{"formula": "gas-phase DEA reaction SO2Cl + e⁻ → SO2 + Cl⁻", "xc": "PBE0-D3(BJ)//ωB97X-D3(BJ)", "remark": "not checked against measurements", "Eth (thermochemical, 0 K) [eV]": -2.77}